Crystal, System, Theory, Remark, Result
the reaction N2H4* → NH2NH* + H* on Rh(111) precovered with 3.0 CH2CHCH2 per nm², 1.01 nm² cell, harmonic transition-state theory on RPBE//rev-vdW-DF2, any barrier to entering the layer is left out, "log10(reaction probability per collision from the gas) at 300 °C, site blocking by the layer ignored -11.6"
Hf₀.₅Zr₀.₅O₂:Si (6.25 cat%) in the monoclinic P21/c phase, "lattice-matched to the polar phase's (111) plane under -3% biaxial strain, own minimum-energy orientation, cation disorder from a single Hf₁₅Zr₁₅Si₂O₆₄ SQS", r2SCAN+rVV10, the monoclinic phase is strongly distorted, mean Bader net atomic charge on silicon 3.31 e; mean Bader net atomic charge on hafnium 2.72 e; mean Bader net atomic charge on zirconium 2.69 e; mean Bader net atomic charge on oxygen -1.37 e
initially unpassivated copper (111) surface with fluorine adsorbed to an areal density of 1.5 atoms/nm², "removal of one surface atom as Cu(g), 0.66 nm² surface cell", RPBE//r2SCAN+rVV10, not checked against measurements; an upper bound, "removal energy of the most easily removed site found, with surface species providing any ligands 3.42 eV"
"wurtzite-structure (B4) CoO(0001) with 5.7 bridging OH per nm², standing in for the native oxide of cobalt", "reaction O-H* + MoOF4 → O-MoF4(OH)*, lateral cell area 1.40 nm², under 10 Pa of gas", transition-state theory on HSE06-D3(BJ)//r2SCAN+rVV10, "r2SCAN+rVV10 missed its lab check on sticking probabilities; a higher saddle may lie on the way; includes a rearrangement of the surface; its electronic state is in doubt; other bonds change too; the product can fall back, so it assumes a further step that takes 1 s; with estimated vibrations", "log10 of net reaction events per site per second at 150 °C, disregarding competing reactions -16.1; log10 of net reaction events per site per second at 250 °C, disregarding competing reactions -13.0; log10 of net reaction events per site per second at 350 °C, disregarding competing reactions -10.8; log10 of net reaction events per site per second at 450 °C, disregarding competing reactions -9.2"